{"formula": "Ca₄MgAg₃", "sg": "P4/mmm", "case": "neutral Ca-site vacancy (VCa), 32-atom cell, μi = μi(pure element)", "xc": "DFT-r2SCAN", "ΔEf [eV]": 0.45}
{"formula": "SrCo₂Sb₂(101) surface", "sg": "I4/mmm", "case": "thickness t = 8.0 Å", "xc": "DFT-r2SCAN", "magnetic moment per atom [μB/atom]": 0.68}